r²SCAN gives neutral interstitial carbon in Nb₅Ga₂Sb (space group I4/mcm) (simulation box of 32 atoms) a DOS near EF (about ±0.4 eV) of 0.357 states/eV per atom. GGA-PBEsol predicts that Zr₁₄VNi₁₂Al₃ (space group P4/m) has a DOS near EF (about ±0.4 eV) of 0.846 states/eV per atom, an electron spin polarization in an energy window around EF of 2.81 % and a largest local spin magnetic moment μ_spin of 1.911 Bohr magnetons. HSE06 gives neutral iridium on the germanium site (site 3 of 3) in Ir₅Ge₇ (space group I4mm) (simulation box of 36 atoms) a DOS near EF (about ±0.4 eV) of 0.287 states/eV per atom. vdW-DF2 gives Mo substituting for W (15-fold site) in W3FeB3 (space group Cmcm) (1 in 18) a DOS near EF (about ±0.4 eV) of 0.525 states/eV per atom. GGA-PBEsol predicts that Y₂PdGa₇ (space group P4̄m2) has a DOS near EF (about ±0.4 eV) of 0.309 states/eV per atom. LDA predicts that a niobium substitutional on tantalum in a sheet of Ta₂CS₂ (1 out of 14) has a DOS near EF (about ±0.4 eV) of 0.277 states/eV per atom. GGA-PBEsol gives a neutral native manganese interstitial in LaMn₄Al₈ (space group I4/mmm) (simulation box of 26 atoms) (remark: not the ground state; doubtful) a DOS near EF (about ±0.4 eV) of 0.744 states/eV per atom, an electron spin polarization in an energy window around EF of -13.25 %, a net spin magnetic moment per cell of 9.294 Bohr magnetons and a largest local spin magnetic moment μ_spin of 2.383 Bohr magnetons. GGA-PBEsol predicts that neutral interstitial hydrogen in La₂PdGe₂ (space group C2/m) (simulation box of 30 atoms) has a DOS near EF (about ±0.4 eV) of 0.601 states/eV per atom. LDA gives Mg2Ag2BiSb (space group Imma) a DOS near EF (about ±0.4 eV) of 0.221 states/eV per atom. HSE06 gives Ta₇Nb₅ (space group Cmmm) a DOS near EF (about ±0.4 eV) of 1.129 states/eV per atom. GGA-PBEsol gives a neutral vacancy on the phosphorus sublattice in Cu₇P (space group Fm3̄m) (simulation box of 32 atoms) a DOS near EF (about ±0.4 eV) of 0.319 states/eV per atom. optB88-vdW predicts that HfRu₃C (space group Pm3̄m) has a DOS near EF (about ±0.4 eV) of 0.340 states/eV per atom. GGA-PBEsol gives a hafnium substitutional on strontium (14-fold site) in Sr₃Pd (space group Cmcm) (1 out of 18) a DOS near EF (about ±0.4 eV) of 0.849 states/eV per atom. revTPSS predicts that a neutral V-on-W antisite in ZrV4W (space group F-43m) (24-atom cell) has a DOS near EF (about ±0.4 eV) of 1.409 states/eV per atom. HSE03 gives Zn substituting for Fe (next to 4 B, 6 Co, 4 Fe and 1 Ni) in Fe3Co4NiB4 (space group Amm2) (1 in 9) a DOS near EF (about ±0.4 eV) of 0.320 states/eV per atom, an electron spin polarization in an energy window around EF of -26.70 %, a net spin magnetic moment per cell of 39.95 Bohr magnetons and a largest local spin magnetic moment μ_spin of 2.974 Bohr magnetons. r2SCAN+SOC predicts that NbWPd₂Si₂ (space group P2₁/m) has a DOS near EF (about ±0.4 eV) of 0.439 states/eV per atom. r²SCAN predicts that a hafnium substitutional on zirconium in ZrTiMo₂Si₄ (space group Pmm2) (1 out of 4) has a DOS near EF (about ±0.4 eV) of 0.600 states/eV per atom. HISS predicts that ScCoCuSn (space group F-43m) has a DOS near EF (about ±0.4 eV) of 0.510 states/eV per atom. HISS predicts that Sn substituting for Mg (site 1 of 3) in Ca6Mg5Al (space group C2/m) (1 in 10) has a DOS near EF (about ±0.4 eV) of 0.523 states/eV per atom. r²SCAN gives a neutral Lu vacancy in LuRhSn (space group P31m) (27-atom cell) a DOS near EF (about ±0.4 eV) of 0.536 states/eV per atom. MS0 gives neutral silicon on the carbon site (site 2 of 8) in TaSi₇C₈ (space group Cm) (simulation box of 32 atoms) a DOS near EF (about ±0.4 eV) of 0.100 states/eV per atom. HSE06 predicts that Mo₂CoRh₅ (space group Amm2) has a DOS near EF (about ±0.4 eV) of 0.481 states/eV per atom and an electron spin polarization in an energy window around EF of 6.63 %. MS1 predicts that a platinum substitutional on nickel in NiP₂ (space group Pnnm) (1 out of 8) has a DOS near EF (about ±0.4 eV) of 0.172 states/eV per atom. GGA-PBEsol predicts that neutral iridium on the vanadium site in VIr₆Rh (space group P4/mmm) (simulation box of 32 atoms) has a DOS near EF (about ±0.4 eV) of 0.948 states/eV per atom. TASK gives Hf4NbC4 (space group I4/m) a DOS near EF (about ±0.4 eV) of 0.362 states/eV per atom. BEEF-vdW gives Mg₂RhCoSb₂ (space group C2/c) a DOS near EF (about ±0.4 eV) of 0.535 states/eV per atom, an electron spin polarization in an energy window around EF of 0.89 % and a largest local spin magnetic moment μ_spin of 0.877 Bohr magnetons. GGA-PBEsol gives a neutral vacancy on the rubidium sublattice in RbVSe₂ (space group Fddd) (simulation box of 32 atoms) a DOS near EF (about ±0.4 eV) of 0.560 states/eV per atom, an electron spin polarization in an energy window around EF of -18.56 %, a net spin magnetic moment per cell of 4.987 Bohr magnetons and a largest local spin magnetic moment μ_spin of 0.885 Bohr magnetons. r²SCAN predicts that a neutral O interstitial in CaNbSi2O7 (space group C2) (33-atom cell) has a DOS near EF (about ±0.4 eV) of 0.389 states/eV per atom. r²SCAN gives Sc₄AsP₂Se (space group P4/mmm) a DOS near EF (about ±0.4 eV) of 0.236 states/eV per atom, a GH of 67.75 GPa, a polycrystalline Young's modulus (Hill) of 165.3 GPa, an enthalpy of mixing ΔH_mix from the Pm3̄m end members Sc₄As₃Se and Sc₄P₃Se of 5.730 meV per atom, a ν (Hill average) of 0.220 and a longitudinal wave velocity of the polycrystalline aggregate of 6.700 km/s. MS-B86bl gives CoNiCu₂ (space group P3m1) a DOS near EF (about ±0.4 eV) of 0.679 states/eV per atom, an electron spin polarization in an energy window around EF of -53.32 % and a largest local spin magnetic moment μ_spin of 1.857 Bohr magnetons. HSE06 gives TaRuB (space group Pmma) a DOS near EF (about ±0.4 eV) of 0.395 states/eV per atom. vdW-DF2 predicts that Ta₃Nb₅Co₈ (space group Cm) has a DOS near EF (about ±0.4 eV) of 0.810 states/eV per atom.